First-principles data

When a calcium dopant on an indium site in IGZO (R3m) (ordered approximant, net defect charge -1 e, 1×10²⁶ defects/m³, e-ph scattering omitted) is calculated with PBEsol (partly with r²SCAN force constants) + T-matrix and Boltzmann transport (remark: the same calculation in r2SCAN missed its lab check on dopants that give free carriers; the defect's scattering is probably a little low; the real, disordered material conducts heat much less well), the average phonon-defect scattering rate at 3 THz is 26 ns⁻¹.